First-principles data

Q: What does hybrid DFT (HSE06) give for Al on W's site in WO3 [P21/c] (remark: this charge state isn't settled)?
A: The distance from the Al atom to its nearest neighbour, O (charge 0) is 1.75 Å, the displacement of the Al atom from the lattice site (charge 0) is 0.52 Å, the distance from the Al atom to its nearest neighbour, O (charge -3) is 1.84 Å and the displacement of the Al atom from the lattice site (charge -3) is 0.07 Å.